hybrid DFT (HSE06) predicts that Ti5Ta (P-62m, #189) has a formation enthalpy of 0.06 eV/atom.

DFT (LDA) gives TiAlB4 (P6/mmm) (1 + 1 superlattice) a formation enthalpy of -0.54 eV/atom.

DFT (r2SCAN) predicts that GaInSe2 (R3m, #160) has a formation enthalpy of -0.46 eV/atom.

DFT (r2SCAN) predicts that In7P3As3Sb (R3m) has a formation enthalpy of -0.34 eV/atom.

WC gives Be2HgSSe2 (Cmc21) a formation enthalpy of -0.64 eV/atom.

DFT (r2SCAN) predicts that B4CO4 (I-4, #82) has a formation enthalpy of -1.88 eV/atom.

SCAN+rVV10 gives AlInF4 (C2/c, #15) (remark: doubtful: it includes the strain energy of another functional's geometry) a formation enthalpy of -3.24 eV/atom.

DFT (r2SCAN) predicts that Fe6ZnGe (P4/mmm, #123) has a formation enthalpy of -0.04 eV/atom.